Calculated properties

[PBEsol] Sc2Mg (No. 63): D(E) averaged from about 0.4 eV below to about 0.4 eV above E_F = 1.257 states/eV per atom
[r2SCAN] Mg3Y6Al2In (No. 71), shear strain of +1.5% between the [010] and [001] directions: D(E) averaged from about 0.4 eV below to about 0.4 eV above E_F = 0.575 states/eV per atom, strain energy = 1.110 meV atom⁻¹, shear stress = 0.928 GPa
[rVV10] Mn2Co4In3Ga3 (No. 139): D(E) averaged from about 0.4 eV below to about 0.4 eV above E_F = 0.630 states/eV per atom, spin polarisation of the electronic states near the Fermi level = -12.64 %, largest atomic spin magnetic moment = 2.561 μB
[AM05+U] CaNi2P2 (No. 139): D(E) averaged from about 0.4 eV below to about 0.4 eV above E_F = 0.495 states/eV per atom
[r2SCAN] Sr4MnPdO6 (No. 12): D(E) averaged from about 0.4 eV below to about 0.4 eV above E_F = 0.134 states/eV per atom, spin polarisation of the electronic states near the Fermi level = -11.43 %, ω_max(Γ) of the simulation cell = 607.4 1/cm, largest atomic spin magnetic moment = 3.085 μB
[r2SCAN] ZrAgGa (No. 194): D(E) averaged from about 0.4 eV below to about 0.4 eV above E_F = 0.660 states/eV per atom, ω_max(Γ) of the simulation cell = 224.3 1/cm
[optPBE-vdW] Ta5W (No. 12): D(E) averaged from about 0.4 eV below to about 0.4 eV above E_F = 1.179 states/eV per atom
[LDA (VWN)] CrC (Fm-3m): D(E) averaged from about 0.4 eV below to about 0.4 eV above E_F = 1.003 states/eV per atom, spin polarisation of the electronic states near the Fermi level = 36.48 %, largest atomic spin magnetic moment = 1.041 μB
[PBEsol] VCr3B8 (No. 191): D(E) averaged from about 0.4 eV below to about 0.4 eV above E_F = 0.612 states/eV per atom, spin polarisation of the electronic states near the Fermi level = 34.83 %, shear modulus (VRH average) = 184.6 GPa, VRH-averaged elastic modulus E = 451.9 GPa, C11 = 631.4 GPa, C12 = 162.6 GPa
[PBEsol] Cu2ZrTe3 (No. 12), under 8 GPa pressure: D(E) averaged from about 0.4 eV below to about 0.4 eV above E_F = 0.200 states/eV per atom
[optB88-vdW] MoVC (I-42d): D(E) averaged from about 0.4 eV below to about 0.4 eV above E_F = 0.735 states/eV per atom
[LDA (VWN)] Co4AlSi3 (No. 229): D(E) averaged from about 0.4 eV below to about 0.4 eV above E_F = 0.660 states/eV per atom, spin polarisation of the electronic states near the Fermi level = -22.98 %, largest atomic spin magnetic moment = 0.514 μB